Calculated properties

With r²SCAN+rVV10, we obtain for Ag2HgSe2SnTe2 [P1] a net magnetic moment μ of 0.00 μB per atom.